When SnO2 (P42/mnm) with Mo on 6.25% of the Sn sites (1.7×10²¹ cm⁻³) (periodic array of neutral dopants, at the undoped r2SCAN lattice, no spin-orbit coupling) is calculated with HSE06 on r²SCAN geometries (remark: not checked against measurements), the calculated mean energy of the lowest majority-spin Mo d level in the gap (above the valence band edge) is 1.29 eV, the calculated bottom of the lowest majority-spin Mo d level in the gap (above the valence band edge) is 1.28 eV, the calculated top of the lowest majority-spin Mo d level in the gap (above the valence band edge) is 1.30 eV, the filling of the lowest majority-spin Mo d level in the gap is 100 % and the share on Mo of the lowest majority-spin Mo d level in the gap is 75 %.